formula  symmetry  theory  result
As2 Sc4 Se3  C2/m  SevenNet-0 (machine-learned potential)  shear modulus (VRH average) 26.46 GPa; Young's modulus (Voigt–Reuss–Hill average) 66.59 GPa; νH 0.258; vL (polycrystal) 4.211 km s⁻¹; transverse acoustic velocity vT in polycrystalline form 2.404 km s⁻¹; Debye temperature from elastic wave velocities 280.4 K
Al1 Ga2 La1 O6  R-3  MACE-MPA-0 (machine-learned potential)  shear modulus (VRH average) 57.50 GPa; Young's modulus (Voigt–Reuss–Hill average) 151.3 GPa; second-order elastic constant C11 261.1 GPa; second-order elastic constant C12 105.5 GPa; second-order elastic constant C13 66.72 GPa; second-order elastic constant C33 237.2 GPa